Ra7Ti8O24 (Pm-3m) by r2SCAN+rVV10 (remark: the magnetic order is undecided) -> magnetization M 0.1 μB/atom